| Compound | Symmetry | Theory | Result |
|---|---|---|---|
| Tl2CrPaS4 | P2/m | r2SCAN | thallium 6s density of states at the Fermi energy per eV per thallium atom 0.010; thallium 6p density of states at the Fermi energy per eV per thallium atom 0.21; chromium 3d density of states at the Fermi energy per eV per chromium atom 0.57; protactinium 6d density of states at the Fermi energy per eV per protactinium atom 0.19; protactinium 5f density of states at the Fermi energy per eV per protactinium atom 0.53; sulfur 3p density of states at the Fermi energy per eV per sulfur atom 0.069 |
| Pd7GaP2 | I4/mmm | r2SCAN | palladium 4d density of states at the Fermi energy per eV per palladium atom 0.28; gallium 4s density of states at the Fermi energy per eV per gallium atom 0.098; gallium 4p density of states at the Fermi energy per eV per gallium atom 0.17; phosphorus 3p density of states at the Fermi energy per eV per phosphorus atom 0.49 |
| La3Ag2In7 | No. 166 | r2SCAN | lanthanum 5d density of states at the Fermi energy per eV per lanthanum atom 0.89; lanthanum 4f density of states at the Fermi energy per eV per lanthanum atom 0.071; silver 4d density of states at the Fermi energy per eV per silver atom 0.032; indium 5s density of states at the Fermi energy per eV per indium atom 0.029; indium 5p density of states at the Fermi energy per eV per indium atom 0.21 |
| Ca2LaNi2 | C2/c | r2SCAN | calcium 3d density of states at the Fermi energy per eV per calcium atom 0.42; lanthanum 5d density of states at the Fermi energy per eV per lanthanum atom 0.94; lanthanum 4f density of states at the Fermi energy per eV per lanthanum atom 0.060; nickel 3d density of states at the Fermi energy per eV per nickel atom 0.40 |
| Bi2CuMnS5 | Cmc21 | r2SCAN | bismuth 6s density of states at the Fermi energy per eV per bismuth atom 0.006; bismuth 6p density of states at the Fermi energy per eV per bismuth atom 0.047; copper 3d density of states at the Fermi energy per eV per copper atom 0.37; manganese 3d density of states at the Fermi energy per eV per manganese atom 0.38; sulfur 3p density of states at the Fermi energy per eV per sulfur atom 0.26 |
| MgAu2 | No. 63 | r2SCAN | gold 5d density of states at the Fermi energy per eV per gold atom 0.052 |
| Fe3Co7 | No. 12 | r2SCAN | iron 3d density of states at the Fermi energy per eV per iron atom 0.48; cobalt 3d density of states at the Fermi energy per eV per cobalt atom 0.66 |
| hexagonal Mn5Si3 | P63/mcm | r2SCAN | manganese 3d density of states at the Fermi energy per eV per manganese atom 0.42; silicon 3p density of states at the Fermi energy per eV per silicon atom 0.13 |
| LaFeNi4 | No. 187 | r2SCAN | lanthanum 5d density of states at the Fermi energy per eV per lanthanum atom 0.34; lanthanum 4f density of states at the Fermi energy per eV per lanthanum atom 0.073; iron 3d density of states at the Fermi energy per eV per iron atom 0.60; nickel 3d density of states at the Fermi energy per eV per nickel atom 0.54 |
| ScZrGe2 | No. 38 | r2SCAN | scandium 3d density of states at the Fermi energy per eV per scandium atom 0.54; zirconium 4d density of states at the Fermi energy per eV per zirconium atom 0.61; germanium 4s density of states at the Fermi energy per eV per germanium atom 0.005; germanium 4p density of states at the Fermi energy per eV per germanium atom 0.083 |
| HfNiIr2 | No. 123 | r2SCAN | hafnium 5d density of states at the Fermi energy per eV per hafnium atom 0.16; nickel 3d density of states at the Fermi energy per eV per nickel atom 0.67; iridium 5d density of states at the Fermi energy per eV per iridium atom 0.75 |
| La6SbAs5 | No. 12 | r2SCAN+rVV10 | lanthanum 5d density of states at the Fermi energy per eV per lanthanum atom 0.020; lanthanum 4f density of states at the Fermi energy per eV per lanthanum atom 0.007; antimony 5s density of states at the Fermi energy per eV per antimony atom 0.00; antimony 5p density of states at the Fermi energy per eV per antimony atom 0.044; arsenic 4s density of states at the Fermi energy per eV per arsenic atom 0.00; arsenic 4p density of states at the Fermi energy per eV per arsenic atom 0.026 |